Simulation summary

ClF3(ads) on TiN(111) with oxygen termination (1 ML, next nitrogen sites) and an H:O ratio of 1:3 in the terminating layer, H being bound to O, coverage 1.08 per nm², reacted: split into Cl (on Ti), 2 × F (on Ti) and HF (with H from the surface, unbound), 3 Cl-F bonds opened by r2SCAN+rVV10 (remark: not checked against measurements; an idealized termination) => reactive adsorption energy from the gas (negative if exothermic) -10.52 eV